## ZrB2 (No. 164)
DFT-HSE06 results
average DOS within approximately ±0.4 eV of the Fermi level: 0.077 states/eV per atom